When Ru2RhPt in P4mm is calculated with PBEsol, the bulk modulus B is 318 GPa. We ran HSE06 on NbBC in P-6m2 and found that its bulk modulus B is 304 GPa.